Simulation summary

formula	symmetry	case	functional	remark	result
ReCoB	-	(100) film, about 8 Å thick, with Pd for the outermost Co	DFT (LDA)	-	workfunction 5.4 eV
CrF2(010) surface	P21/c, #14	6.9 Å slab	DFT-PBEsol	-	maximum local spin moment 3.056 μB
1T-Nb2CS2	-	-	PBE+D3(BJ)	-	ΔHf -1.0 eV atom⁻¹
MgAg2	Fd-3m, #227	-	EAM (force field)	-	Voigt–Reuss–Hill shear modulus 27.38 GPa; aggregate Young's modulus Y (VRH) 73.60 GPa; C11 105.9 GPa; C12 64.87 GPa; C44 33.20 GPa; Γ-point frequency of the computational cell's topmost phonon branch 232.7 cm-1
ordered Sn0.5Ge0.5O2(010) surface	Cmmm, #65	9.8 Å slab	DFT-PBEsol	-	ionization energy 7.2 eV
TaV2Nb3C6	C2/m	-	DFT-PBEsol	-	average distance from Ta to its 6 nearest neighbors 2.184 Å; average distance from V to its 6 nearest neighbors 2.136 Å
BaPbS2(11-20) surface	R-3m, #166	8.7 Å slab	rVV10	doubtful: it includes the strain energy of another functional's geometry	specific surface energy 0.6 J m-2
hexagonal close-packed Sr(10-10) surface	-	7.2 Å slab	DFT-PBEsol	-	average nearest-neighbour interatomic distance 4.069 Å; z_max − z_min of the slab's atomic positions 4.802 Å; shortest interatomic distance 4.069 Å